Task: estimate the TM result for a neutral Ni-on-Rh antisite (site 1 of 2) in RuRh2NiAl4 (Amm2) (32-atom cell).
Answer: average DOS within approximately ±0.4 eV of the Fermi level 0.354 states/eV per atom